DFT results

At the HSE06 level, a neutral vacant cesium site (Va$_\text{Cs}$) in Cs$_2$TeCl$_4$Br$_2$ (No. 139) (36-atom cell) (remark: doubtful) shows a cell spin magnetic moment of 1 Bohr magnetons.
According to LAK, arsenic incorporated on the carbon sublattice (As$_\text{C}$) in CN (No. 58) (1 in 16) has a cell spin magnetic moment of 1 Bohr magnetons and a max. atomic spin moment m$_s$ of 0.223 Bohr magnetons.